Computed values

* rhombohedral In5Ga2As2Sb5 (R3m, No. 160), v_Sb⁰ (site 1 of 5), 42-atom supercell: r2SCAN average displacement of first-nearest-neighbor atoms away from the defect site -0.349 Å, largest host-atom relaxation distance 0.568 Å
* Pt5Ni3Si8 (Pm), neutral Si vacancy (site 7 of 8), 32-atom cell: r2SCAN average displacement of first-nearest-neighbor atoms away from the defect site 0.012 Å, largest host-atom relaxation distance 0.120 Å
* KZnSb (P-6m2), neutral Zn vacancy, 24-atom cell: r2SCAN average displacement of first-nearest-neighbor atoms away from the defect site -0.033 Å, largest host-atom relaxation distance 0.064 Å
* tetragonal La2Pd3IrSn4 (P-4m2, No. 115), v_Sn⁰ (site 1 of 3), 30-atom supercell: PBEsol (remark: doubtful: the cell's symmetry or starting geometry may have kept it from a lower structure) average displacement of first-nearest-neighbor atoms away from the defect site -0.768 Å, largest host-atom relaxation distance 0.784 Å